| compound | case | method | min. nonbonded d(O···Al), O in adsorbate, Al in surface [Å] |
|---|---|---|---|
| EtOH adsorbed on fluorinated α-Al2O3(0001), with 15.3 bridging F per nm² | coverage 0.73 per nm², intact | r2SCAN+rVV10 | 3.27 |